formula, symmetry, system, experiment, theory, remark, calculated band gap [eV]
Ba2CuGe2O7, No. 113, -, -, r2SCAN0, -, 5.14
Ni3AuSn2, No. 191, -, -, DFT (PBEsol), -, 0.00
Sr2ZnPBi, No. 36, under 4 GPa, -, WC, -, 0.00
Hf6CdBi2, No. 189, -, -, DFT (LDA), -, 0.00
2H-ScCuO2, P63/mmc, +3.6% shear strain between [1-100] and [11-20], unstrained ScCuO2 (phase not stated): optical gap = 3.3 eV, DD-r2SCANH, -, 3.89
Bi4Se3Te3, No. 160, "+2.4% strain along [11-20], no Poisson relaxation", -, HSE06+D3, -, 0.63
CdCr2VO6, R3, -, -, hybrid DFT (HSE06), "doubtful: the run may have ended in a false, metastable or unconverged electronic or spin state", 0.00
monoclinic benzene (C6H6), No. 14, +1.5% (001) biaxial strain, -, SCC-DFTB+LJ (tight binding), -, 5.31